We ran rev-vdW-DF2 on RhO(hexafluoroacetylacetonato) on the (100) surface of rhodium (hfac: hexafluoroacetylacetonate) and found that its shortest bond from adsorbate Rh to surface Rh is 2.58 Å, its shortest bond from adsorbate O to surface Rh is 1.99 Å, its shortest bond from adsorbate C to surface Rh is 2.13 Å, its longest Rh-O bond length within the adsorbate is 2.27 Å, its O-C bond length within the adsorbate is 1.36 Å and its longest C-C bond length within the adsorbate is 1.53 Å.